Simulation summary

| compound | space group | theory | remark | energy of mixing ΔE_mix (reference states: BiRuO3 and BiFeO3, both in space group R3c) [meV per atom] |
|---|---|---|---|---|
| RuFeBi2O6 | R3 | PET-OMat-S (machine-learned potential) | doubtful: the cell and its end members may not have kept one structure | -8.130 |